DFT results

crystal & system & method & remark & log10 of the fraction of impinging molecules that react at 250 °C \\
\hline
bare (100) face of TiN & reaction [C5H7O2]* + Ru(tmm)(CO)3 → [C5H7O2]Ru(tmm)(CO)2* + CO (Ru(tmm)(CO)3 = tricarbonyl(trimethylenemethane)ruthenium) at a full inhibitor layer of acetylacetone (enol) (bound by Hacac → C5H7O2* + ½ H2; 3.4 per nm²), less one molecule per cell,, 1.78 nm² cell, gas at 10 Pa & transition-state theory on optB88-vdW//r2SCAN+rVV10 & not checked against measurements; a structure isn't fully relaxed; from a constrained structure, not a true saddle; with estimated vibrations & -24.8 \\